DFT results

r2SCAN gives TaVCo (space group Amm2) a net magnetization of 0.00 μ_B/atom. r2SCAN predicts that the (121) facet of HgCdNb2O7 (space group Ima2) has a specific surface energy of 1.06 J/m^2. a learned potential, on a structure that the potential relaxed and DFT didn't predicts that Ta4O9 (space group C2/c) has a MLIP-relaxed volume (no DFT relaxation) of 11.77 Å³ per atom, an E_f (MLIP energy and geometry, not DFT-relaxed) of -2.975 eV/atom and a ΔE_MLIP vs. competing phases (MLIP-relaxed, not DFT-relaxed) of 22 meV atom⁻¹. r2SCAN gives KCa2Ta3O10 (space group P21/m) (no spin) a volumetric mass density of 6.13 g/cm3 and an energy of cohesion of 6.76 eV/atom.